Calculated properties

| Compound | Symmetry | System | Functional | Remark | Highest-frequency Γ mode without LO–TO splitting [cm-1] |
|---|---|---|---|---|---|
| monoclinic CuAgGeS2Te | Cm, no. 8 | - | PET-MAD-S 1.6 (machine-learned potential) | without LO-TO splitting | 360 |
| VFeCoZn | F-43m | - | PBEsol | without LO-TO splitting | 280 |
| TaPt2 | Cmcm | +4.5% shear strain between [001] and [100] | r2SCAN | without LO-TO splitting | 181 |
| orthorhombic Ag2HgGeSe2Te2 | Fmm2, no. 42 | uniaxial strain ∥ [100]: +3%, transverse dimensions constant | PBEsol | without LO-TO splitting | 226 |
| orthorhombic TaPt | Pmma, no. 51 | +2% axial strain in the [001] direction | HSE06 | without LO-TO splitting | 183 |
| Ag3SbO4 | P-43n | -2% uniaxial strain along [110] | PET-OMat-S (machine-learned potential) | without LO-TO splitting | 645 |
| Y4NS3 | Cmmm | - | PBEsol | without LO-TO splitting | 357 |
| cubic TiNiCuIn | F-43m, no. 216 | - | PBEsol | without LO-TO splitting | 225 |